Computed values

compound & case & method & remark & difference in gas-referenced transition-state energy between the covered and clean surfaces (covered − clean) [eV] \\
\hline
bond-breaking step IrF₆* → IrF₅* + fluorine adatom on iridium (211) with a preadsorbed CH₃ density of 6.4 nm⁻² & surface cell area 1.09 nm² & r2SCAN+rVV10//rev-vdW-DF2 & the same calculation in rev-vdW-DF2 missed its lab check on clean surfaces' barriers; it binds differently on the clean surface & 0.79 \\
reaction Al(CH3)2Cl* → Al(CH3)2* + Cl* on Al-terminated RuAl(100) precovered with 1.9 chd per nm² & 1.61 nm² cell, chd: 1,3-cyclohexadiene & optB88-vdW//rev-vdW-DF2 & the same calculation in rev-vdW-DF2 missed its lab check on clean surfaces' barriers; the clean surface's cell may differ in width & -0.06 \\
bond-breaking step (CH₃)₂NNH₂* → N(CH₃)₂* + NH₂* on Mo(110) with a pre-adsorbed PhEt layer of 1.7 nm⁻² & 1.75 nm² cell, PhEt: ethylbenzene & RPBE//rev-vdW-DF2 & the search may have missed a lower arrangement of the layer; the clean surface's cell may differ in width & 0.89 \\
dissociation of adsorbed SiH₃N(CH₃)₂ into SiH₂N(CH₃)₂* and H* on Si-terminated MoSi₂(112) (tetragonal phase) bearing 8.1 CO per nm² & surface cell area 1.24 nm² & optB88-vdW//rev-vdW-DF2 & the same calculation in rev-vdW-DF2 missed its lab check on clean surfaces' barriers; the layer has a lower arrangement that the search missed; the surface itself rearranges; counts from the reactant's rearranged layer; the top may be too high, as its layer is in a higher form than the reactant's; may include a further rebuilding of the surface; only an estimate, as no saddle converged; it binds differently on the clean surface & 1.29 \\